Computed values

Calculations on CaCdC4N4S4 (C2) with HSEsol (remark: doubtful) yield a hole eff. mass (directional harmonic avg.) of 4.298 m0.
With MS-PBEl, we obtain for YLuH2O2S2 (Pm) an electron band mass of 1.50 m0.
Calculations on La6PS5(010) surface (C2/m) (18.6 Å thick layer) with DFT-r2SCAN yield a work function φ of 2.01 eV.
Calculations on Al3BNP3(010) surface (Cm) (8.7 Å thick layer) with DFT (LDA) yield an ionization potential (IP) of 5.36 eV.